Calculated properties

Task: estimate the DD-PBE0 on HSE06 geometries result for the point defect P_Al in corundum (Al2O3) (spin-1/2 center with charge +1 and roughly C3 symmetry) (remark: this charge is never the stable one).
Answer: net unpaired spin on all aluminum atoms combined 0.02 electrons, net unpaired spin on all oxygen atoms combined 0.50 electrons and net unpaired spin on all phosphorus atoms combined 0.48 electrons

Q: What does r²SCAN-D4/SMD//B3LYP-D4 give for Si–O bond cleavage in the borosilicate glass cluster model Si(OH)3–OB(OH)3⁻ by aqueous HF2⁻ (3 additional explicit H₂O, etchant at 1 mol L⁻¹, associative reaction path) (remark: this method missed its lab check; the change with temperature is unreliable; continuum solvation is poor at so high a charge)?
A: The log10 of the pseudo-first-order Eyring rate constant per bond in s⁻¹ at 80 °C and 1 mol/L etchant is 4.4.

Q: What does r2SCAN give for an N dangling bond (backed by two Si) with added H near the interface of SiO2 on Si3N4 (2.9 Å into the a-Si3N4 from interface 2) (remark: one site in one model; a lower structure may be missing; not checked against measurements)?
A: The binding energy E_b referenced to an isolated H atom, positive for a bound state, with the defect charge unchanged at 0 is 4.80 eV, the detachment energy of hydrogen as a free atom when the Fermi level lies at the valence band edge of amorphous Si3N4 is 4.80 eV, the E_b(H) at E_F = midgap of a-Si3N4 (vs. free H atom, E_b > 0 means bound) is 3.77 eV and the H binding energy with E_F at the conduction band edge of a-Si3N4 (free-atom reference, positive = bound) is 1.99 eV.

Task: estimate the ωB97M-V//ωB97X-D3(BJ) result for gaseous Ti(vinyl)4 (name: tetravinyltitanium).
Answer: titanium 3d content of the orbital containing the added electron in the relaxed negative ion 82 %, carbon 2p content of the orbital containing the added electron in the relaxed negative ion 15 % and root-mean-square radius of the excess electron's orbital at the optimized anion geometry 1.6 Å

Q: What does HSE06 on r²SCAN geometries give for an O atom (bonded to 2 In and 2 Zn at 1.97 to 2.34 Å) in low-density amorphous InGaZnO4 (4.75 g/cm³) (defect-free quenched configuration #3) (remark: such values missed their lab check; a learned potential made the glass)?
A: The ¹⁷O QCC (C_Q) is -3.05 MHz.

Q: What does scalar-relativistic r²SCAN give for an isolated pair of neutral Cr and Co atoms (lowest electronic state found, spin-unrestricted)?
A: The expectation value of S² at a separation of 0.2 Å is 1.34, the expectation value of S² at a separation of 0.25 Å is 1.43, the expectation value of S² at a separation of 0.3 Å is 1.26, the expectation value of S² at a separation of 0.35 Å is 0.77, the expectation value of S² at a separation of 0.4 Å is 0.76 and the expectation value of S² at a separation of 0.45 Å is 0.77.

Q: What does HISS + one-dimensional multiphonon theory with HSE06 coupling give for the In_Ga–Va_N pair in wurtzite GaN in P63mc (M_tot = 0 μ_B at q = +1, M_tot = 1 μ_B at q = 0) (remark: the carrier changes its orbital on the way; from an extrapolated curve; other routes probably dominate; such values missed their lab check badly, and real capture can be far faster)?
A: The direct multiphonon electron capture cross-section at 300 K, charge state +1 is 8.8e-16 cm².

Task: estimate the PBE0-D3(BJ)/SMD//B3LYP-D4 result for the reaction of the Cl⁻ anion with Sn(OH)3–OSn(OH)3 (model compound for SnO2) that cleaves the Sn–O linkage in water (plus 3 explicit H2O, etchant conc. 1 M, route beginning with attachment of the incoming group to the metal) (remark: this method missed its lab check; the change with temperature is unreliable; the metal has fewer neighbors than in many solids, so may react far more easily than its film; the metal may hold too few waters; ωB97M-V's barriers on metals are below measured ones; forms with a further bridge, which can be much lower, were left out).
Answer: log10 of the pseudo-first-order Eyring rate constant per bond in s⁻¹ at 80 °C and 1 mol/L etchant 6.7

Task: estimate the rev-vdW-DF2//r²SCAN+rVV10 result for the reaction [C2H3O2]* + CoCp2 → C5H5* + [C2H3O2]Co(C5H5) (CoCp2 = bis(cyclopentadienyl)cobalt) at a full inhibitor layer of acetic acid (bound by AcOH + OH* → C2H3O2* + H2O; 3.4 per nm²), less one molecule per cell, on a-SiO2 with an OH site density of 4.1 sites/nm² (surface cell area 1.45 nm²) (remark: not checked against measurements; one patch of a glass that a learned potential made; the slab has a lower form).
Answer: ΔE_r for non-interacting reactants going to non-interacting products 1.51 eV

Q: What does r²SCAN+rVV10 give for monoclinic HfO2 of space group P21/c doped with Al (6.25% of cation sites) and Y (6.25% of cation sites), compensated by vacancies on 3.12% of O sites (fully relaxed Hf28Al2Y2O62 supercell, one special quasi-random structure)?
A: The crystallographic density is 9.391 g/cc and the effective infrared-active mode frequency is 341 cm⁻¹.

Task: estimate the r2SCAN result for C on In's site at the P core of the 30° Shockley partial in cubic InP in F-43m (Burgers vector 1/6⟨112⟩, line along ⟨110⟩, glide plane (111), core structure: glide set, with its core atoms paired along the line, one defect per 16.7 Å of line) (remark: this method missed its lab check in Si).
Answer: defect–dislocation binding energy at E_F = E_V + 0.49 eV, positive for attraction 0.99 eV and defect–dislocation binding energy at E_F = E_V + 0.99 eV, positive for attraction 1.52 eV

Task: estimate the HSE06 ΔSCF on r²SCAN geometries result for an In atom (with a share of the trapped electrons; neighbours O at 2.08, 2.15 and 2.16 Å; nearest metal Zn at 2.74 Å; 1.78 Å from the defect) at an O vacancy holding one H (charge -1; as H on metal; the missing O was bonded to 1 In and 2 Ga; nearest metals Zn at 1.7 Å, In at 1.8 Å, In at 2.3 Å, In at 2.4 Å and Ga at 3.5 Å) in amorphous In-Ga-Zn oxide (In:Ga:Zn = 4:1:1) (remark: not checked against measurements; a learned potential made the glass; metals trap two of the electrons, and in HSE06 such forms are almost never as stable as charge +1; without the cell's charged background, about 0.2 eV higher per unit of positive charge).
Answer: ΔE_B(In 3d) with respect to the pristine-film In average 0.07 eV